Simulation summary

film of CaWO₄(001) [I4₁/a] on LiBr(100) [Fm3̄m] by r2SCAN+rVV10 → work of separation 0.752 J/m², shortest distance across 1.95 Å, interface dipole 0.0901 eV
Pnma LaYO3(100) on P4/nmm SrHCl(001) by r2SCAN+rVV10 → work of separation 0.487 J/m², shortest distance across 2.33 Å, interface dipole -0.946 eV
film of MgBe₂N₂(0001) [P3̄m1] on MgO(100) [Fm3̄m], coincidence cell 2 by r2SCAN+rVV10 → work of separation 0.510 J/m², shortest distance across 1.88 Å, interface dipole 0.845 eV
R-3m YOF(0001) on Fm-3m CaO(100) by r2SCAN+rVV10 → work of separation 0.720 J/m², shortest distance across 2.30 Å, interface dipole 0.555 eV